Computed values

AlCuNb [I4mm, No. 107], H(i)^0 center, 27-atom supercell by GGA-PBEsol => density of states within about 0.4 eV of the Fermi energy 0.392 states/eV per atom
TiNbCo5Al [P4/mmm], neutral Nb vacancy, 32-atom cell by SOGGA11 => density of states within about 0.4 eV of the Fermi energy 0.897 states/eV per atom, spin polarisation near the Fermi level -40.42 %, total spin moment per cell 7.866 μB, maximum site-projected spin moment 1.098 μB
Rh3Cr [Pm-3m, No. 221] by GGA-PBEsol => density of states within about 0.4 eV of the Fermi energy 0.989 states/eV per atom, spin polarisation near the Fermi level 34.55 %, maximum site-projected spin moment 1.678 μB
Ir7CoRu4 [C2, No. 5] by TM => density of states within about 0.4 eV of the Fermi energy 0.983 states/eV per atom
V2Zr [P63/mmc, No. 194] by GGA-PBEsol => density of states within about 0.4 eV of the Fermi energy 1.553 states/eV per atom
Ti3Ta2NbRu6 [I4mm] by GGA-PBEsol => density of states within about 0.4 eV of the Fermi energy 1.105 states/eV per atom
Rh3W [P63/mmc, No. 194], Ca(W) center, 1 of 6 replaced by GGA-PBEsol => density of states within about 0.4 eV of the Fermi energy 0.684 states/eV per atom
AgAu2 [I41/amd, No. 141] by HSE => density of states within about 0.4 eV of the Fermi energy 0.258 states/eV per atom